HSE06 predicts that MnFe2Co3Ni6 [P2/m] has a density of states within about 0.4 eV of the Fermi level of 0.259 states/eV per atom, a spin polarisation near the Fermi level of -19.48 % and a largest spin moment on one atom of 3.701 μB.
LDA gives a Si dopant on a Sb site in ordered Ga0.5Al0.5Sb [No. 21] (sublattice concentration 1/16) a density of states within about 0.4 eV of the Fermi level of 0.358 states/eV per atom.
HSE06 predicts that a Ni dopant on a Ge site in Sc3GeTe2 [No. 15] (sublattice concentration 1/6) has a density of states within about 0.4 eV of the Fermi level of 0.295 states/eV per atom.
r2SCAN predicts that a Pb dopant on a Nb site in Z-phase NbCrN (sublattice concentration 1/8) has a density of states within about 0.4 eV of the Fermi level of 0.432 states/eV per atom.
r2SCAN predicts that an O dopant on a N site (site 1 of 2) in Hf8C3As2N3 [No. 164] (11.1% O doping) has a density of states within about 0.4 eV of the Fermi level of 0.211 states/eV per atom.
rev-vdW-DF2 predicts that V5GaGe2 [C2/c] has a density of states within about 0.4 eV of the Fermi level of 0.845 states/eV per atom.
HSEsol gives Na9Li6Mg [Pm-3m] (far pair) a density of states within about 0.4 eV of the Fermi level of 0.436 states/eV per atom.
r2SCAN gives a neutral Ga monovacancy in Cr2GaSe4 [No. 227] (28-atom supercell) a density of states within about 0.4 eV of the Fermi level of 0.131 states/eV per atom, a spin polarisation near the Fermi level of 62.65 %, a net spin moment of the cell of 24.57 μB and a largest spin moment on one atom of 3.198 μB.
rSCAN gives Ta3Ru4Al [No. 123] a density of states within about 0.4 eV of the Fermi level of 0.537 states/eV per atom.
HSEsol predicts that PdAu14In [No. 38] has a density of states within about 0.4 eV of the Fermi level of 0.233 states/eV per atom.
GAM gives Y2Sc4Ge3O2 [I4/mmm] a density of states within about 0.4 eV of the Fermi level of 0.476 states/eV per atom.
PBEsol predicts that a Mg dopant on a Zn site in LaZnNiGe2 [No. 119] (sublattice concentration 1/5) has a density of states within about 0.4 eV of the Fermi level of 0.324 states/eV per atom.
optB88-vdW gives Hf6TiC5N2 [Cm] a density of states within about 0.4 eV of the Fermi level of 0.195 states/eV per atom.
MS1 predicts that SrYAl4 [F-43m] has a density of states within about 0.4 eV of the Fermi level of 0.490 states/eV per atom.
PBEsol predicts that CaMnIn5 [No. 123] has a density of states within about 0.4 eV of the Fermi level of 0.525 states/eV per atom and a largest spin moment on one atom of 3.150 μB.
HSE06 predicts that YNi3Ga2 [No. 191] has a density of states within about 0.4 eV of the Fermi level of 0.396 states/eV per atom.